DFT results

Calculations on B substituting for Al at the 180° domain wall on (10-10) in wurtzite AlN (zigzag IDB*, -2% biaxial strain perpendicular to c, q = 0, 92 Å² of wall per defect) with r2SCAN+rVV10 yield a shortest bond of B (at its best place at the wall) of 1.64 Å, a Bader charge of B (at its best place at the wall) of 2.22 e, a shortest bond of B (in its preferred domain) of 1.64 Å and a Bader charge of B (in its preferred domain) of 2.20 e.

Calculations on the (B_Al + Sc_Al) pair at the 180° (11-20) DW in wz-AlN (one defect pair per 107 Å² of armchair inversion boundary, overall charge 0, nonpolar parent-cell positions (0.333, 0.667, 0) and (-0.333, 0.333, -0.5)) with r2SCAN+rVV10 yield a shortest bond of B (at its best place at the wall) of 1.58 Å, a Bader charge of B (at its best place at the wall) of 2.19 e, a shortest bond of Sc (at its best place at the wall) of 2.03 Å, a Bader charge of Sc (at its best place at the wall) of 1.89 e, a shortest bond of B (in its preferred domain) of 1.59 Å and a Bader charge of B (in its preferred domain) of 2.18 e.